With HSE06@PBE, we obtain for Nb₂TaK₃O₉ (Cmmm) a calculated band gap of 3.58 eV.